Simulation summary

When Zr4NbC2N3 (R3m) is calculated with r²SCAN, the density of states within about 0.4 eV of the Fermi level is 0.261 states/eV per atom.
When the (1 1 0) face of NbRu5Al4 intermetallic (#123) (8.6-Å-thick slab) is calculated with HSE, the density of states within about 0.2 eV of the Fermi level is 0.495 states/eV per atom.
We ran r²SCAN on a neutral missing Ni atom (next to 11 Ni and 1 Sb) in Ni8Sb (nickel antimonide) (#139) (periodic cell with 27 atoms) and found that its density of states within about 0.4 eV of the Fermi level is 1.086 states/eV per atom, its spin polarisation near the Fermi level is -59.84 %, its net spin moment of the cell is 11.33 μB and its largest spin moment on one atom is 0.749 μB.
We ran GGA-PBEsol on Ba2AuSi (barium gold silicide) (#160) and found that its density of states within about 0.4 eV of the Fermi level is 0.749 states/eV per atom.
We ran r²SCAN on In substituting for Sn (site 2 of 2) in Hf3Sn2S5Se5 (P3m1) (1 in 6) (remark: doubtful: it includes the strain energy of another functional's geometry) and found that its substitution energy is 0.3 eV.
When a substitutional Li atom in hcp Ru (substitution level 1/36) is calculated with DFT-LDA, the density of states within about 0.4 eV of the Fermi level is 0.835 states/eV per atom.
We ran r2SCAN+SOC on a neutral missing Al atom in Ti2MoAlC2 (titanium molybdenum aluminum carbide) (#186) (periodic cell with 48 atoms) and found that its density of states within about 0.4 eV of the Fermi level is 0.411 states/eV per atom.
We ran GGA-PBEsol on CrMo2CN2 (11-20) (#187) (8.5-Å-thick slab) and found that its density of states within about 0.2 eV of the Fermi level is 0.496 states/eV per atom.
We ran vdW-DF-cx on CoNiInSb (Pmma) and found that its formation energy is 0.0 eV/atom.
When Lu2Ni2In (P4/mbm) is calculated with r²SCAN, the lattice constant a is 7.259 Å and the lattice constant c is 3.522 Å.
We ran r2SCAN+D3(BJ) on P at the S position (site 3 of 5) in Hf4NbS10 (hafnium niobium sulfide) (#12) (substitution level 1/30) and found that its lattice constant a is 13.31 Å, its lattice constant b is 3.587 Å, its lattice constant c is 13.75 Å, its mean distance from the doped site to its 3 nearest neighbours is 2.506 Å and its change in volume per atom is 0.748 %.
When the (100) surface of NaAlI4 (I-4) (17.8 Å film) is calculated with PET-OMAD-S (machine-learned potential), the surface energy is 0.0 J/m2.
We ran GGA-PBEsol on a neutral missing Fe atom in Mn2FeSn intermetallic (#216) (periodic cell with 32 atoms) (remark: doubtful) and found that its mean outward shift of the defect site's first shell of neighbours is -0.078 Å and its largest shift of a host atom is 0.116 Å.
When TiSn3S8 (P3m1) is calculated with r2SCAN+D3(BJ), the lattice constant a is 3.603 Å and the lattice constant c is 23.68 Å.
We ran r²SCAN on the (0 1 0) face of HfZrVN3 (hafnium zirconium vanadium nitride) (#44) (6.7-Å-thick slab) and found that its calculated band gap is 0.0 eV.
When Ga at the S position in K2SCl6 (#12) (substitution level 1/4) is calculated with r²SCAN, the calculated widest gap near the Fermi level is 2.363 eV and the calculated gap between filled and empty levels is 0.000 eV.